Calculated properties

Within transition-state theory on rev-vdW-DF2//r2SCAN+rVV10, the reaction [C6H17N2Si]* + Mo(C6H6)2 → [C6H17N2Si]Mo(C6H6)* + C6H6 at a full inhibitor layer of bis(dimethylamino)dimethylsilane (bound by SiMe2(NMe2)2 → SiC6H17N2* + ½ H2; 2.0 per nm²) on bare Mo(110) (1.54 nm² cell, gas at 10 Pa) (remark: not checked against measurements; a spectator ligand has slipped on or left its metal; from a constrained structure, not a true saddle; with estimated vibrations) is found to have a log k (base 10, k in s⁻¹) for the surface reaction from the adsorbed state at 250 °C of -10.7.
Within transition-state theory on rev-vdW-DF2//r2SCAN+rVV10, the reaction MoO2Cl2 → MoO2Cl* + Cl* at a full inhibitor layer of trimethoxy(propyl)silane (bound by Si(nPr)(OMe)3 → SiC6H15O3* + ½ H2; 1.9 per nm²) on pristine Ru(0001) (1.57 nm² surface unit cell, gas-phase pressure of 10 Pa) (remark: not checked against measurements; from a constrained structure, not a true saddle; the adsorbed precursor is ionized, so this holds only at about one per cell; the inhibitors move aside, over an unknown barrier; the rate leaves out the wait in a deeper state, so may be far too fast; the top may be a constrained point on the way into the layer; with estimated vibrations) is found to have a log k (base 10, k in s⁻¹) for the surface reaction from the adsorbed state at 400 °C of 6.7.
Within transition-state theory on ωB97M-V//r2SCAN+rVV10, the reaction Mo(CO)6 → Mo(CO)5* + CO at a full inhibitor layer of benzenethiol (bound by PhSH + OH* → C6H5S* + H2O; 2.7 per nm²), less one molecule per cell, on amorphous Al₂O₃ with 7.2×10¹⁴ OH/cm² (1.11 nm² surface unit cell, gas-phase pressure of 10 Pa) (remark: not checked against measurements; one patch of a glass that a learned potential made; the slab has a lower form; with estimated vibrations) is found to have a log k (base 10, k in s⁻¹) for the surface reaction from the adsorbed state at 250 °C of -1.9.
The reaction Mo(CO)6 → MoC6O6(NH2)* (in which the surface's Si-N bond parts, with what it took from the surface in brackets) at a full inhibitor layer of HCOOH (bound by HCOOH + NH2* → CHO2* + NH3; 4.3 per nm²), less one molecule per cell, on a-Si₃N₄ with 4.3 NH₂/nm² and 4.3 NH/nm² (1.16 nm² surface unit cell, gas-phase pressure of 10 Pa) was studied in transition-state theory on HSE06-D3(BJ)//r2SCAN+rVV10 (remark: not checked against measurements; an unconfirmed saddle; its edge-sharing tetrahedra may be unusually reactive; one patch of a glass that a learned potential made; the slab has a lower form; with estimated vibrations), where its log k (base 10, k in s⁻¹) for the surface reaction from the adsorbed state at 250 °C equals -1.3.